Rb2BaSn2Te4 (C2/m)
functional: r2SCAN+SOC
cell volume per atom: 40.6 A^3/atom

CoCuGa2 (I-4m2)
functional: r2SCAN meta-GGA
cell volume per atom: 12.3 A^3/atom

BaLaCuSe3 (Cmcm)
functional: GGA-PBEsol
cell volume per atom: 26.8 A^3/atom

Hf2Zr3NbN6 (P-6m2)
functional: r2SCAN meta-GGA
cell volume per atom: 11.7 A^3/atom